Calculated properties

Co₄BaS₄ (No. 65) / DFT-r2SCAN / ρ 4.60 g/cm^3 / decomposition energy (negative if stable) 56 meV/atom / cohesion energy 4.46 eV per atom / Fermi-level density of states 0.41 per eV per atom
BaLiSb (No. 194) / DFT-r2SCAN / ρ 4.58 g/cm^3 / decomposition energy (negative if stable) -67 meV/atom / cohesion energy 3.20 eV per atom
Lu₄La₂Sr₂O₁₁ (No. 1) / r2SCAN+rVV10 / ρ 7.51 g/cm^3 / cohesion energy 6.87 eV per atom
Au₆PdTb (No. 225) / DFT-r2SCAN / ρ 16.34 g/cm^3 / decomposition energy (negative if stable) 128 meV/atom / Fermi-level density of states 0.48 per eV per atom
TlSbO₃ (No. 148) / rev-vdW-DF2 / ρ 6.87 g/cm^3 / decomposition energy (negative if stable) -87 meV/atom
TcSr₂NaO₆ (No. 14) / DFT-r2SCAN / ρ 4.88 g/cm^3 / decomposition energy (negative if stable) -41 meV/atom / cohesion energy 5.13 eV per atom
Lu3IrAl3Si2 (P-62m) / DFT-PBE / ρ 8.55 g/cm^3 / decomposition energy (negative if stable) -51 meV/atom / cohesion energy 5.21 eV per atom / Fermi-level density of states 0.26 per eV per atom
La₃O₄ (No. 164) / DFT-PBEsol / ρ 6.37 g/cm^3
Zr₃Hf₂N (No. 194) / DFT-r2SCAN / ρ 9.19 g/cm^3 / cohesion energy 6.40 eV per atom / Fermi-level density of states 0.88 per eV per atom
γ-CdO₂H₂ / r2SCAN+D3 / ρ 4.95 g/cm^3 / decomposition energy (negative if stable) -27 meV/atom [expt.: density = 4.81 g/cm³ (γ, monoclinic Im, powder, directly measured density, not X-ray)]
Al₃Cu₅Li₁₂ (No. 99), nonmagnetic calculation / DFT-PBE / ρ 2.50 g/cm^3 / cohesion energy 2.46 eV per atom / Fermi-level density of states 0.41 per eV per atom
As4O4F12 (C222) / r2SCAN+D4 / ρ 3.53 g/cm^3 / decomposition energy (negative if stable) -11 meV/atom
Sn₂LiNa₂ (No. 88) / DFT-r2SCAN / ρ 4.02 g/cm^3 / decomposition energy (negative if stable) 88 meV/atom / cohesion energy 2.27 eV per atom / Fermi-level density of states 0.29 per eV per atom
V₂SiB₂ (No. 65) / DFT-r2SCAN / ρ 5.26 g/cm^3 / decomposition energy (negative if stable) 160 meV/atom / cohesion energy 5.87 eV per atom / Fermi-level density of states 0.54 per eV per atom
V₃AlNaO₈ (No. 8) / r2SCAN+U / ρ 3.96 g/cm^3
IrBC₄N₄ (No. 12), nonmagnetic calculation / DFT-r2SCAN / ρ 3.64 g/cm^3 / cohesion energy 6.24 eV per atom
NiMnSb (No. 216) / DFT-r2SCAN / ρ 7.01 g/cm^3 / decomposition energy (negative if stable) 414 meV/atom / cohesion energy 3.44 eV per atom / Fermi-level density of states 0.42 per eV per atom [expt.: density = 7530 kg/m³ (C1_b half-Heusler)]
La₂I₃ (No. 164) / r2SCAN+rVV10 / ρ 5.98 g/cm^3 / decomposition energy (negative if stable) 97 meV/atom / cohesion energy 3.98 eV per atom / Fermi-level density of states 0.46 per eV per atom
Pt₃CdO₆ (No. 65) / DFT-r2SCAN / ρ 11.23 g/cm^3 / decomposition energy (negative if stable) -75 meV/atom / cohesion energy 4.35 eV per atom
CrMnB (Fddd) / DFT-PBE / ρ 7.19 g/cm^3 / decomposition energy (negative if stable) -7 meV/atom / cohesion energy 5.15 eV per atom / Fermi-level density of states 0.72 per eV per atom
InCu₄Sc (No. 216) / DFT-r2SCAN / ρ 7.97 g/cm^3 / decomposition energy (negative if stable) -62 meV/atom / cohesion energy 3.97 eV per atom / Fermi-level density of states 0.07 per eV per atom
MgS4 (C2) / r2SCAN+rVV10 / ρ 2.21 g/cm^3 / decomposition energy (negative if stable) 157 meV/atom / cohesion energy 3.35 eV per atom
Na₂C₂ (No. 142) / DFT-r2SCAN / ρ 1.64 g/cm^3 / decomposition energy (negative if stable) 114 meV/atom / cohesion energy 4.23 eV per atom [expt.: density = 1.575 g/cm³ (288 K)]
Cs2AgVS4 (Fddd) / DFT-r2SCAN / ρ 3.63 g/cm^3 / decomposition energy (negative if stable) -54 meV/atom / cohesion energy 3.76 eV per atom
NiK₂XeO₆ (No. 225) / r2SCAN+U / ρ 4.90 g/cm^3 / decomposition energy (negative if stable) 390 meV/atom
FeTiGe (No. 62), nonmagnetic calculation / DFT-r2SCAN / ρ 7.13 g/cm^3 / cohesion energy 4.79 eV per atom / Fermi-level density of states 0.141 per eV per atom
ThSeS (No. 189) / r2SCAN+rVV10 / ρ 8.08 g/cm^3 / decomposition energy (negative if stable) 17 meV/atom / cohesion energy 6.28 eV per atom
LaPtSb (P63mc) / DFT-PBE / ρ 9.04 g/cm^3 / cohesion energy 5.24 eV per atom / Fermi-level density of states 0.40 per eV per atom
TlRbF₄ (No. 14) / DFT-r2SCAN / ρ 5.65 g/cm^3 / decomposition energy (negative if stable) 15 meV/atom / cohesion energy 3.44 eV per atom [expt.: TlRbF4 (Pca21): density = 5.77 g/cm³ (measured density)]
VHSe₂ (No. 194), nonmagnetic calculation / r2SCAN+rVV10 / ρ 5.79 g/cm^3 / cohesion energy 3.79 eV per atom
NaClO₄ (No. 215) / DFT-r2SCAN / ρ 2.49 g/cm^3 / cohesion energy 2.88 eV per atom [expt.: NaClO4 (Cmcm): cohesive energy = 2.818 eV per atom; NaClO4 (phase not stated): density = 2.499 g/cm³ (orthorhombic)]
AgGd3O6 (P-1) / r2SCAN+rVV10 / ρ 8.08 g/cm^3 / decomposition energy (negative if stable) -16 meV/atom / cohesion energy 6.23 eV per atom